We ran r2SCAN+rVV10 on the reaction Ge-H* + Hf(NMe2)4 → Ge-Hf(NMe2)3* + HNMe2 (ligand exchange on a hydrogen-ended surface) on Ge(111), with one H on each top Ge atom (1.25 nm² cell) and found that its r(Hf-Ge), bond formed, in the product geometry is 2.80 angstrom.